- gas-phase dissociation AlMe3(OH2)⁻ → AlMe2(OH2) + CH3⁻: ωB97M-V//ωB97X-D3(BJ) (remark: not checked against measurements; more diffuse functions might bind the anion more) dissociation energy at 0 K 3.83 eV